First-principles data

r²SCAN+rVV10 run on La6P4Sn (Cmcm) finished: stiffness coefficient c44 = 29.8 GPa, stiffness coefficient c55 = 34.2 GPa, stiffness coefficient c66 = 52.5 GPa
r²SCAN+rVV10 run on Br6CaSn2 (C2/m) finished: stiffness coefficient c11 = 27.0 GPa, stiffness coefficient c12 = 18.0 GPa, stiffness coefficient c13 = 9.6 GPa, stiffness coefficient c22 = 40.7 GPa, stiffness coefficient c23 = 10.6 GPa, stiffness coefficient c33 = 40.7 GPa
r2SCAN meta-GGA run on Al3Au2NiZr3 (P-62m) finished: stiffness coefficient c11 = 222 GPa, stiffness coefficient c12 = 96.3 GPa, stiffness coefficient c13 = 119 GPa, stiffness coefficient c33 = 199 GPa, stiffness coefficient c44 = 104 GPa
r2SCAN meta-GGA run on AsGaO4 (C222_1) finished: stiffness coefficient c11 = 31.1 GPa, stiffness coefficient c12 = 13.7 GPa, stiffness coefficient c13 = 8.5 GPa, stiffness coefficient c22 = 33.3 GPa, stiffness coefficient c23 = 10.5 GPa, stiffness coefficient c33 = 38.1 GPa
r2SCAN meta-GGA run on RuV2 (P-3m1) finished: stiffness coefficient c11 = 397 GPa, stiffness coefficient c12 = 171 GPa, stiffness coefficient c13 = 193 GPa, stiffness coefficient c33 = 375 GPa, stiffness coefficient c44 = 141 GPa, stiffness coefficient c14 = 37.9 GPa
r2SCAN meta-GGA run on Ge2InLiSr2 (Pnma) finished: stiffness coefficient c11 = 70.3 GPa, stiffness coefficient c12 = 25.1 GPa, stiffness coefficient c13 = 18.8 GPa, stiffness coefficient c22 = 93.0 GPa, stiffness coefficient c23 = 25.8 GPa, stiffness coefficient c33 = 83.4 GPa
r²SCAN+U run on MgNiMn3O8 (R-3m) finished: stiffness coefficient c11 = 315 GPa, stiffness coefficient c12 = 74.3 GPa, stiffness coefficient c13 = 52.5 GPa, stiffness coefficient c33 = 149 GPa, stiffness coefficient c44 = 45.2 GPa, stiffness coefficient c14 = 1.9 GPa
r2SCAN meta-GGA run on ordered Hf0.875Zr0.125O2 (P1) finished: stiffness coefficient c24 = -0.2 GPa, stiffness coefficient c25 = -1.7 GPa, stiffness coefficient c26 = 2.1 GPa, stiffness coefficient c34 = -0.4 GPa, stiffness coefficient c35 = 0.3 GPa, stiffness coefficient c36 = 18.2 GPa
r2SCAN meta-GGA run on Ti2Mo2C3 (C2/m) finished: stiffness coefficient c44 = 141 GPa, stiffness coefficient c55 = 121 GPa, stiffness coefficient c66 = 192 GPa, stiffness coefficient c15 = -5.8 GPa, stiffness coefficient c25 = -10.2 GPa, stiffness coefficient c35 = 29.5 GPa
r2SCAN meta-GGA run on InO6SbZn2 (R3) finished: stiffness coefficient c11 = 313 GPa, stiffness coefficient c12 = 155 GPa, stiffness coefficient c13 = 120 GPa, stiffness coefficient c33 = 255 GPa, stiffness coefficient c44 = 66.3 GPa, stiffness coefficient c14 = 3.6 GPa
r²SCAN+U+rVV10 run on MoOF2 (Immm) finished: stiffness coefficient c11 = 236 GPa, stiffness coefficient c12 = 16.3 GPa, stiffness coefficient c13 = 23.4 GPa, stiffness coefficient c22 = 658 GPa, stiffness coefficient c23 = 0.0 GPa, stiffness coefficient c33 = 52.5 GPa
r2SCAN meta-GGA run on MgO8Rh3Zn2 (R-3m) finished: stiffness coefficient c11 = 306 GPa, stiffness coefficient c12 = 157 GPa, stiffness coefficient c13 = 129 GPa, stiffness coefficient c33 = 250 GPa, stiffness coefficient c44 = 57.5 GPa, stiffness coefficient c14 = 9.3 GPa
r²SCAN+rVV10 run on C7H11MnN2O4P (P2_1) finished: stiffness coefficient c46 = 2.7 GPa
r2SCAN meta-GGA run on CuMgInF6 (P42nm) finished: stiffness coefficient c11 = 93.3 GPa, stiffness coefficient c12 = 72.1 GPa, stiffness coefficient c13 = 74.7 GPa, stiffness coefficient c33 = 146 GPa, stiffness coefficient c44 = 20.0 GPa, stiffness coefficient c66 = 52.6 GPa
r2SCAN meta-GGA run on apatite-type Ba10O24P6S finished: stiffness coefficient c11 = 101 GPa, stiffness coefficient c12 = 43.8 GPa, stiffness coefficient c13 = 46.9 GPa, stiffness coefficient c33 = 116 GPa, stiffness coefficient c44 = 30.8 GPa, stiffness coefficient c14 = -2.3 GPa
r2SCAN meta-GGA run on NbNiRhTa (P4mm) finished: stiffness coefficient c11 = 280 GPa, stiffness coefficient c12 = 214 GPa, stiffness coefficient c13 = 173 GPa, stiffness coefficient c33 = 317 GPa, stiffness coefficient c44 = 100 GPa, stiffness coefficient c66 = 114 GPa